r²SCAN run on SrIn2 (space group P63/mmc) finished: mass density = 5.90 g/cm^3, formation energy ΔEcp relative to the most competing phases = -101 meV atom⁻¹, cohesion energy = 2.82 eV atom⁻¹, N(EF) = 0.11 per eV per atom
r²SCAN run on (10-17)-oriented ordered Hf0.8Ti0.2N surface (space group No. 166) finished: work function φ = 2.8 eV
r2SCAN+rVV10 run on SmSF (space group No. 129) finished: mass density = 6.52 g/cm^3, formation energy ΔEcp relative to the most competing phases = -58 meV atom⁻¹ [experimental value: density 6.49 g/cm³ (tetragonal PbFCl type, X-ray density)]
Boltzmann equation in r2SCAN run on Gd4Te7 (space group No. 111), temperature: 300 (remark: without scattering by electrons or spins; metallic, and in good metals electrons carry most of the heat; the lattice part leaves out scattering by electrons, so may be too high) finished: average κL (r2SCAN, 300 K) = 2.7 W/(m·K), r2SCAN BTE phonon thermal conductivity κph in the direction of poorest heat conduction at 300 K = 2.19 W/(m·K), max-to-min anisotropy ratio of the phonon thermal conductivity at 300 K from r²SCAN BTE calculations = 1.32
r2SCAN+rVV10 run on InSb3Se6 (space group No. 11) finished: electron band mass = 0.42 m0
HSE06, on the structure from r2SCAN+U run on SrLaFeSnO6 (space group No. 4) finished: ε∞ = 4.44
r²SCAN run on MgZn2S3 (space group No. 36) finished: atomic volume = 21 Å^3/atom
anisotropic Eliashberg theory in r2SCAN run on D022 HfAl3 finished: r2SCAN superconducting critical temperature from the anisotropic Eliashberg equations = 0.0 K
r²SCAN run on Cu2SiSeS2 (space group No. 44) finished: r2SCAN electronic dielectric constant = 8.68
HSE06+D3 run on CuSiAsTe (space group No. 160) finished: atomic volume = 22 Å^3/atom
Eliashberg theory (on r2SCAN's linear response, with PBEsol's spin-orbit correction) run on LaRhSn (space group No. 189) finished: intrinsic coherence length ξ0 (r²SCAN, SOC-corrected where applicable) = 25 nm, electron–phonon coupling constant times mean square phonon energy = 139 meV², r2SCAN logarithmically averaged phonon energy ħω_log, with the spin-orbit coupling correction if any = 10.7 meV
Boltzmann equation in r2SCAN+rVV10 run on Mg2ZnTe3 (space group Cc) finished: max-to-min anisotropy ratio of the phonon thermal conductivity at 300 K from r²SCAN BTE calculations = 1.14, r2SCAN BTE phonon thermal conductivity κph in the direction of poorest heat conduction at 300 K = 9.39 W/(m·K), mean relative phonon linewidth at 300 K (BTE, r2SCAN) = 0.94 %, average lattice thermal conductivity at 300 K (r2SCAN+rVV10) = 9.97 W/(m·K)